First-principles data

## Ge₅Si₃ (Cm, no. 8), [010] axis strained uniaxially by -2%
LDA results
computed energy gap: 0.00 eV

## Zr₄O₇S (Pmm2, no. 25)
HSE03 results
computed energy gap: 2.52 eV